formula  symmetry  system  theory  largest lasting moment of a d shell in the paramagnet [μB]  largest instantaneous moment of a d shell [μB]
hexagonal Cr4GeC2P  P-6m2  As dopant on a P site, 1 out of 4  PBEsol+DMFT  0.775  2.075